Simulation summary

compound  space group  system  theory  remark  surface energy [J m-2]  measured
TmMoO4  P-1  (10-1) surface  r2SCAN  perhaps lowered by a distortion  1.58  -
Sn<sub>6</sub>Co<sub>4</sub>Sm  I-42m  (112) surface  r2SCAN+rVV10  -  1.30  -
α-dibismuth trimolybdenum dodecaoxide  -  (010) surface  r2SCAN  -  0.26  -
Ga<sub>8</sub>Ag<sub>8</sub>TeSe<sub>7</sub>S<sub>8</sub>  P1  (010) surface  r2SCAN  -  0.37  -
K2CO3  P21/c  (100) surface  r2SCAN+rVV10  -  0.40  -
Ga<sub>6</sub>Pd<sub>4</sub>Ca  P-6m2  (21-30) surface  r2SCAN  -  1.05  -
Cd<sub>3</sub>Au<sub>2</sub>  R-3m  (0001) surface  r2SCAN  perhaps lowered by a distortion  0.67  -
Sr<sub>8</sub>P<sub>5</sub>F  I-4  (121) surface  r2SCAN+rVV10  may be polar  0.73  -
CdCu<sub>2</sub>GeTe<sub>2</sub>S<sub>2</sub>  Fmm2  (001) surface  r2SCAN+rVV10  may be polar  0.66  -
Pt<sub>7</sub>Mn  Fm-3m  (331) surface  r2SCAN  -  1.99  -
CrB-type nickel monoboride  -  (110) surface, nonmagnetic calculation  r2SCAN+rVV10  -  2.42  -
copper  -  (100) surface  r2SCAN+rVV10  -  2.06  surface energy = 1.7 J/m² (single crystal, (100) face, 300 K)
NaCaRh4Ge4(001) slab  P4/mmm  -  r2SCAN  -  0.57  -
Ga<sub>7</sub>Pd<sub>12</sub>Sr<sub>2</sub>  P-6  (0001) surface  r2SCAN  -  1.19  -
GdHg5  P-62m  (0001) surface  r2SCAN  -  0.56  -
MgZrBi  P4/nmm  (111) surface  r2SCAN  -  0.53  -
half-Heusler BiPdGd  -  (310) surface  r2SCAN  -  1.11  -
SnCs<sub>2</sub>P<sub>2</sub>  Ibam  (100) surface  r2SCAN+rVV10  -  0.29  -
GaSr<sub>4</sub>Sb  Pmn2<sub>1</sub>  (012) surface  r2SCAN+rVV10  -  0.64  -
IrNi<sub>2</sub>V  I-4m2  (112) surface, nonmagnetic calculation  r2SCAN  -  2.52  -
Sn<sub>2</sub>Be<sub>2</sub>AsP<sub>3</sub>  C2  (111) surface  r2SCAN  may be polar  0.97  -
CdTi<sub>2</sub>N  P6<sub>3</sub>/mmc  (10-11) surface  r2SCAN  -  1.88  -
GaCoCe  C2/m  (20-1) surface, nonmagnetic calculation  r2SCAN  -  1.26  -
NaGe<sub>3</sub>SbTe<sub>5</sub>  Cm  (010) surface  r2SCAN+rVV10  -  0.47  -
PtZr<sub>6</sub>Sb<sub>2</sub>  P-62m  (21-30) surface  r2SCAN  -  1.71  -
Tl24Zn7GeCl40  I-4m2  (101) surface  r2SCAN  perhaps lowered by a distortion  0.13  -
FeTi<sub>2</sub>Si<sub>2</sub>  C2/m  (20-1) surface  r2SCAN  -  1.68  -
Tl3TaSe4  I-43m  (110) surface  r2SCAN+rVV10  may be polar  0.61  -
ordered Hg<sub>0.25</sub>Cd<sub>0.75</sub>Se  P-43m  (100) surface, alternate slab termination  r2SCAN+rVV10  -  0.56  -
YB<sub>2</sub>C<sub>2</sub>  P4/mbm  (112) surface  PBEsol  -  1.97  -
Mn<sub>8</sub>CaSr<sub>8</sub>Na<sub>7</sub>H<sub>48</sub>  F222  (2-10) surface  r2SCAN  -  0.47  -
Zr3Zn2O  P4132  (110) surface  r2SCAN  -  1.69  -